Simulation summary

Task: estimate the r2SCAN+rVV10 result for rhombohedral MgZnTeS (R3m, no. 160).
Answer: phononic thermal conductivity κ<sub>ph</sub> parallel to the crystallographic a axis at 300 K from the BTE at the r2SCAN level 17.49 W m-1 K-1, lattice contribution to the thermal conductivity along b at 300 K (Boltzmann transport, r2SCAN meta-GGA) 17.49 W m-1 K-1, lattice thermal conductivity along [001] at 300 K obtained by solving the BTE with r2SCAN force constants 11.50 W m-1 K-1, κ-weighted median phonon MFP (r2SCAN, BTE, 300 K) 88.9 nm, κ<sub>L</sub> (avg., isotopically pure, 300 K, r2SCAN-BTE) 16.33 W m-1 K-1 and 4-phonon to total scattering rate ratio for heat-carrying modes (phonon BTE, r2SCAN, 300 K) 15.0 %

Q: What does r2SCAN+rVV10 give for NbBr2Cl2 (Immm)?
A: The formation energy is -1.35 eV atom⁻¹.

Q: What does a photodiode's simulation (drift-diffusion, with HSE06's gap and AMSET on r2SCAN's bands) give for monoclinic Ca<sub>2</sub>Pb<sub>3</sub>O<sub>8</sub> (calcium lead oxide) (C2/m, no. 12)?
A: The photodiode 3 dB bandwidth is 5.45 GHz, the η × f<sub>3dB</sub> is 5.45 GHz, the saturation current density J<sub>sat</sub> is 385.0 A/cm² and the QE at 355 nm is 100 %.

Task: estimate the GGA-PBEsol result for hexagonal intermetallic HfTaPt<sub>6</sub> (P6<sub>3</sub>/mmc, no. 194).
Answer: B<sub>0</sub> 275 GPa